At the HSE06 level, a substitutional Pd impurity at the Pt site (site 4 of 5) in Pt₅Cu₃ (P1) (1 in 15) shows an electronic density of states near the Fermi level (within about 0.4 eV) of 0.550 states/eV per atom.

At the r2SCAN level, a substitutional W impurity at the Mn site in Heusler Co₂MnGa (Fm3̄m) (1 in 8) shows an electronic density of states near the Fermi level (within about 0.4 eV) of 0.615 states/eV per atom, a spin polarization near E_F of 20.35 %, a total spin moment per cell of 32.67 μ_B and a largest on-site spin moment of 3.142 μ_B.

At the vdW-DF-C09 level, Ti₂In₃Al₃ (Pmmm) shows an electronic density of states near the Fermi level (within about 0.4 eV) of 0.655 states/eV per atom.

At the r2SCAN+SOC level, a substitutional Al impurity at the Si site in LaV₂Si₂C (P4/mmm) (1 in 8) shows an electronic density of states near the Fermi level (within about 0.4 eV) of 0.595 states/eV per atom.

At the HSE06 level, NiAs-type SnCu (P63/mmc) shows an electronic density of states near the Fermi level (within about 0.4 eV) of 0.274 states/eV per atom.

According to SOGGA, MnPt₁₂In₃ (P4/mmm) has an electronic density of states near the Fermi level (within about 0.4 eV) of 0.702 states/eV per atom, a spin polarization near E_F of 14.51 % and a largest on-site spin moment of 3.604 μ_B.

According to r2SCAN-L, a neutral Zr antisite on the Rh site in Zr₂MoRh (Fm3̄m) (32-atom cell) (remark: doubtful) has an electronic density of states near the Fermi level (within about 0.4 eV) of 0.731 states/eV per atom.

At the PBEsol level, a substitutional Pt impurity at the Al site (site 2 of 3) in orthorhombic MnAl₆ (1 in 24) shows an electronic density of states near the Fermi level (within about 0.4 eV) of 0.400 states/eV per atom.

At the optPBE-vdW level, the neutral Mg vacancy in SrMg₂Ag₉ (R3̄m) (48-atom cell) shows an electronic density of states near the Fermi level (within about 0.4 eV) of 0.337 states/eV per atom.

At the MS-B86bl level, PdNi₄In (F4̄3m) shows an electronic density of states near the Fermi level (within about 0.4 eV) of 1.054 states/eV per atom.

At the optB88-vdW level, a substitutional As impurity at the Ga site in MgPt₅Ga (P4/mmm) (1 in 4) shows an electronic density of states near the Fermi level (within about 0.4 eV) of 0.707 states/eV per atom.

At the HSE06 level, the neutral Cu vacancy (5-fold site) in La₂Cu₂P₃ (P1̄) (28-atom cell) shows an electronic density of states near the Fermi level (within about 0.4 eV) of 0.273 states/eV per atom.

At the LDA level, Bi substituting for Mo in γ-MoC (P-6m2) (1 in 18) shows an electronic density of states near the Fermi level (within about 0.4 eV) of 0.280 states/eV per atom.

At the PBEsol level, a substitutional W impurity at the vanadium site in VCoSi (P6₃mc) (1 in 12) shows an electronic density of states near the Fermi level (within about 0.4 eV) of 0.631 states/eV per atom.

According to OFR2, a substitutional In impurity at the Ta site (12-fold site) in Ta₃B₂ (P4/mbm) (1 in 18) has an electronic density of states near the Fermi level (within about 0.4 eV) of 0.295 states/eV per atom.

According to r2SCAN+rVV10, Sr2Fe2OSe2F2 (I4/mmm) (remark: doubtful: the run may have ended in a false, metastable or unconverged electronic or spin state) has an electronic density of states near the Fermi level (within about 0.4 eV) of 0.222 states/eV per atom and a spin polarization near E_F of -93.02 %.

At the r2SCAN+SOC level, a neutral Si antisite on the Ta site in HfTa₂WSi₂ (Fmm2) (36-atom cell) shows an electronic density of states near the Fermi level (within about 0.4 eV) of 0.516 states/eV per atom.

At the HSE06 level, a neutral H interstitial in BaMnPF (P4/nmm) (32-atom cell) shows an electronic density of states near the Fermi level (within about 0.4 eV) of 0.243 states/eV per atom, a spin polarization near E_F of 26.34 %, a total spin moment per cell of 30.15 μ_B and a largest on-site spin moment of 3.542 μ_B.

At the BEEF-vdW level, a substitutional Bi impurity at the P site (next to 3 Nb and 3 Ti) in TiNb₃C₂P₂ (P3m1) (1 in 8) shows an electronic density of states near the Fermi level (within about 0.4 eV) of 0.312 states/eV per atom.

According to PBEsol, a substitutional Cr impurity at the Al site in Nb₂AlC MAX phase (P6₃/mmc) (1 in 8) has an electronic density of states near the Fermi level (within about 0.4 eV) of 0.430 states/eV per atom, a spin polarization near E_F of 2.24 %, a total spin moment per cell of 2.732 μ_B and a largest on-site spin moment of 2.971 μ_B.

According to PBEsol, a substitutional Li impurity at the Pd site in Hf₃Pd₃Zn₂ (P6₃/mcm) (1 in 12) has an electronic density of states near the Fermi level (within about 0.4 eV) of 0.629 states/eV per atom.

At the HSE06 level, the neutral Cu vacancy in Zr₅CuSb₃ (P6₃/mcm) (36-atom cell) shows an electronic density of states near the Fermi level (within about 0.4 eV) of 0.484 states/eV per atom.

At the vdW-DF-C09 level, the neutral Ta vacancy in SrTa₃O₆ (R3m) (50-atom cell) shows an electronic density of states near the Fermi level (within about 0.4 eV) of 0.364 states/eV per atom.

According to vdW-DF2, Pd₁₃Si₂ (P1̄) has an electronic density of states near the Fermi level (within about 0.4 eV) of 0.832 states/eV per atom.